Simulation summary

Crystal & Method & Remark & Result \\
\hline
β-titanium trichloride & Boltzmann equation in r²SCAN+U+rVV10 & without scattering by spins & minimum over directions of the lattice thermal conductivity κl at 300 K from Boltzmann transport using r2SCAN with a Hubbard U correction 0.88 W m⁻¹ K⁻¹; κ_lat anisotropy ratio (max/min) at 300 K from BTE calculations using r2SCAN with a Hubbard U correction 16.34; orientation-averaged phonon thermal conductivity at 300 K calculated with vdW-corrected r²SCAN+U 5.36 W m⁻¹ K⁻¹ \\
fayalite (iron orthosilicate) & Boltzmann equation in r²SCAN+U & without scattering by spins & minimum over directions of the lattice thermal conductivity κl at 300 K from Boltzmann transport using r2SCAN with a Hubbard U correction 2.23 W m⁻¹ K⁻¹ \\